When Pb3SSeTe (Cm) is calculated with DFT-PBE, the mass per unit volume is 7.538 g/cc, the average nearest-neighbor distance is 2.981 Å, the cell parameter a is 19.29 Å, the b-axis length is 4.433 Å, the c is 4.548 Å and the interaxial angle β in the conventional cell is 103.0 degrees.

We ran DFT-PBEsol on Y2AgO4 (I4/mmm) and found that its mass per unit volume is 6.369 g/cc, its average nearest-neighbor distance is 2.155 Å, its cell parameter a is 3.996 Å, its c is 11.42 Å and its Ag-site bond length averaged over the 4 nearest neighbours is 1.998 Å.

We ran DFT-PBEsol on Au2N3I (R-3m) and found that its mass per unit volume is 9.468 g/cc, its average nearest-neighbor distance is 2.129 Å, its cell parameter a is 6.475 Å, its c is 16.32 Å and its N-site bond length averaged over the 3 nearest neighbours is 2.110 Å.

We ran DFT-r2SCAN on RbMg2AsSe (I-4m2) and found that its mass per unit volume is 2.981 g/cc, its average nearest-neighbor distance is 2.675 Å, its cell parameter a is 4.695 Å, its c is 14.56 Å and its Mg-site bond length averaged over the 3 nearest neighbours is 2.572 Å.

When antifluorite potassium hexabromorhenate(IV) (Fm-3m) (+1.2% (001) biaxial strain) is calculated with DFT-r2SCAN (remark: not the ground state), the mass per unit volume is 4.279 g/cc, the average nearest-neighbor distance is 2.782 Å, the smallest first-neighbour distance of bromine is 2.517 Å, the distance from bromine to the furthest atom in its first coordination sphere is 2.524 Å and the (001) out-of-plane strain is -1.256 %. Experimentally, unstrained K2ReBr6 (J1_1 type, Fm-3m) has a density of 4.4 g/cm³ (X-ray density).

When NbTi2MoS8 (P-6m2) is calculated with PBE+D3(BJ), the mass per unit volume is 4.147 g/cc, the average nearest-neighbor distance is 2.426 Å, the cell parameter a is 3.262 Å, the c is 23.52 Å and the Ti-site bond length averaged over the 6 nearest neighbours is 2.414 Å.

We ran DFT-PBE on LaBiAl2O6 (R32) and found that its mass per unit volume is 7.438 g/cc, its average nearest-neighbor distance is 2.028 Å, its cell parameter a is 5.413 Å, its c is 13.14 Å and its Bi-site bond length averaged over the 3 nearest neighbours is 2.415 Å.

We ran DFT-PBE on Ni6MgAlC2 (P4/mmm) and found that its mass per unit volume is 6.486 g/cc, its average nearest-neighbor distance is 2.043 Å, its cell parameter a is 3.792 Å, its c is 7.611 Å and its Mg-site bond length averaged over the 12 nearest neighbours is 2.756 Å.

We ran DFT-PBE on CaMgSeTe (R3m) and found that its mass per unit volume is 4.237 g/cc, its average nearest-neighbor distance is 2.914 Å, its cell parameter a is 4.215 Å, its c is 20.70 Å and its Ca-site bond length averaged over the 6 nearest neighbours is 3.067 Å.

We ran DFT-PBEsol on cobalt monosilicide (Pmmn) and found that its mass per unit volume is 6.638 g/cc, its average nearest-neighbor distance is 2.322 Å, its cell parameter a is 2.708 Å, its b-axis length is 3.390 Å, its c is 4.742 Å and its Co-site bond length averaged over the 10 nearest neighbours is 2.472 Å. In the lab, CoSi (cubic, P213) shows a density of 6.6 g/cm³.

We ran DFT-r2SCAN on HfRuN2 (P-3m1) and found that its mass per unit volume is 11.56 g/cc, its average nearest-neighbor distance is 2.150 Å, its cell parameter a is 3.121 Å, its c is 10.47 Å and its Ru-site bond length averaged over the 6 nearest neighbours is 2.241 Å.

When KScCo2O6 (P4/mmm) is calculated with DFT-PBEsol, the mass per unit volume is 4.906 g/cc, the average nearest-neighbor distance is 1.972 Å, the cell parameter a is 5.392 Å, the c is 3.468 Å and the Sc-site bond length averaged over the 12 nearest neighbours is 2.478 Å.

When VNbN (P3m1) is calculated with DFT-PBEsol, the mass per unit volume is 7.327 g/cc, the average nearest-neighbor distance is 2.049 Å, the cell parameter a is 2.995 Å, the c is 4.605 Å and the V-site bond length averaged over the 3 nearest neighbours is 2.005 Å.

We ran DFT-PBEsol on AgAu2Bi (F-43m) and found that its mass per unit volume is 14.77 g/cc, its average nearest-neighbor distance is 2.960 Å, its cell parameter a is 6.837 Å and its Bi-site bond length averaged over the 8 nearest neighbours is 2.960 Å.

When aluminum (R-3c) is calculated with DFT-r2SCAN, the mass per unit volume is 2.756 g/cc, the average nearest-neighbor distance is 2.776 Å, the cell parameter a is 9.047 Å, the c is 5.505 Å and the Al-site bond length averaged over the 4 nearest neighbours is 2.779 Å. As measured, Al (phase not stated) has a density of 2.7 g/cm³ (4.2 K, 99.7% purity).

We ran DFT-PBEsol on pyrochlore lutetium hafnate and found that its mass per unit volume is 10.09 g/cc, its average nearest-neighbor distance is 2.095 Å, its cell parameter a is 10.25 Å and its Hf-site bond length averaged over the 6 nearest neighbours is 2.048 Å. Measurements on Lu2Hf2O7 (defect-fluorite, Fm-3m) find a density of 9.95 g/cm³.

We ran DFT-r2SCAN on ordered Ge0.5Sn0.5O2 (P-6m2) and found that its mass per unit volume is 2.891 g/cc, its average nearest-neighbor distance is 1.766 Å, its cell parameter a is 5.921 Å, its c is 9.661 Å and its Sn-site bond length averaged over the 4 nearest neighbours is 1.906 Å.

We ran DFT-PBE on Pb2SnTiO6 (P4/mmm) and found that its mass per unit volume is 8.459 g/cc, its average nearest-neighbor distance is 2.156 Å, its cell parameter a is 4.060 Å, its c is 8.061 Å and its Pb-site bond length averaged over the 12 nearest neighbours is 2.864 Å.

We ran DFT-r2SCAN on LiMoSe2 (R-3m) and found that its mass per unit volume is 6.052 g/cc, its average nearest-neighbor distance is 2.616 Å, its cell parameter a is 3.471 Å, its c is 20.58 Å and its Se-site bond length averaged over the 6 nearest neighbours is 2.638 Å.

We ran DFT-PBE on ordered ZrSe0.75S0.25 (Pm-3m) and found that its mass per unit volume is 6.590 g/cc, its average nearest-neighbor distance is 2.713 Å, its cell parameter a is 5.426 Å and its Zr-site bond length averaged over the 6 nearest neighbours is 2.713 Å.

When IrPt (R-3m) is calculated with DFT-r2SCAN, the mass per unit volume is 21.74 g/cc, the average nearest-neighbor distance is 2.744 Å, the cell parameter a is 2.767 Å and the Ir-site bond length averaged over the 12 nearest neighbours is 2.755 Å.

We ran DFT-PBE on Pb3ZnSeTe3 (R3m) and found that its mass per unit volume is 5.922 g/cc, its average nearest-neighbor distance is 2.886 Å, its cell parameter a is 4.466 Å, its c is 55.95 Å and its Pb-site bond length averaged over the 4 nearest neighbours is 3.145 Å.

When bcc iron is calculated with DFT-PBEsol, the mass per unit volume is 8.589 g/cc, the average nearest-neighbor distance is 2.412 Å, the cell parameter a is 2.785 Å and the Fe-site bond length averaged over the 8 nearest neighbours is 2.412 Å. When it is measured, the density is 7.874 g/cm³ (bcc, 293 K) and a = 2.86 Å (α, bcc, 293 K).

When diphosphorus pentasulfide (Fdd2) is calculated with DFT-PBEsol, the mass per unit volume is 2.149 g/cc, the average nearest-neighbor distance is 2.001 Å, the cell parameter a is 9.666 Å, the b-axis length is 21.11 Å, the c is 6.735 Å and the d_avg (S site to first-shell neighbours) is 2.088 Å. Measurements on P2S5 (P-1) find a density of 2.09 g/cm³ (290 K, triclinic).

We ran DFT-r2SCAN on TiTa5C6 (P-3m1) and found that its mass per unit volume is 12.94 g/cc, its average nearest-neighbor distance is 2.218 Å, its cell parameter a is 3.143 Å, its c is 15.37 Å and its Ti-site bond length averaged over the 6 nearest neighbours is 2.203 Å.

We ran PBE+D3(BJ) on GaSbCl3I3 (P3) and found that its mass per unit volume is 4.270 g/cc, its average nearest-neighbor distance is 2.599 Å, its cell parameter a is 6.962 Å, its c is 6.286 Å and its Ga-site bond length averaged over the 6 nearest neighbours is 2.611 Å.

When Cu4GaNbO8 (I-4m2) is calculated with DFT-PBEsol, the mass per unit volume is 5.646 g/cc, the average nearest-neighbor distance is 1.879 Å, the cell parameter a is 5.629 Å, the c is 10.11 Å and the Nb-site bond length averaged over the 4 nearest neighbours is 1.861 Å.

When RuCo2IrSi8 (Pmmm) is calculated with DFT-PBEsol, the mass per unit volume is 6.438 g/cc, the average nearest-neighbor distance is 2.321 Å, the cell parameter a is 3.769 Å, the b-axis length is 5.771 Å, the c is 7.540 Å and the Ir-site bond length averaged over the 8 nearest neighbours is 2.464 Å.

When Pt5CoSi2Ge (Pm) is calculated with DFT-PBEsol, the mass per unit volume is 15.25 g/cc, the average nearest-neighbor distance is 2.392 Å, the cell parameter a is 6.319 Å, the b-axis length is 3.598 Å, the c is 6.378 Å and the interaxial angle β in the conventional cell is 119.1 degrees.

We ran DFT-PBEsol on In2GaScTe6 (P-6m2) and found that its mass per unit volume is 5.715 g/cc, its average nearest-neighbor distance is 2.822 Å, its cell parameter a is 4.612 Å, its c is 17.50 Å and its Sc-site bond length averaged over the 5 nearest neighbours is 2.752 Å.

We ran DFT-PBE on MgAg2In (Fm-3m) and found that its mass per unit volume is 7.598 g/cc, its average nearest-neighbor distance is 2.931 Å, its cell parameter a is 6.770 Å and its In-site bond length averaged over the 8 nearest neighbours is 2.931 Å.

When La2YAlO6 (R-3) is calculated with DFT-PBEsol, the mass per unit volume is 6.322 g/cc, the average nearest-neighbor distance is 2.045 Å, the cell parameter a is 5.738 Å, the c is 13.54 Å and the Y-site bond length averaged over the 6 nearest neighbours is 2.207 Å.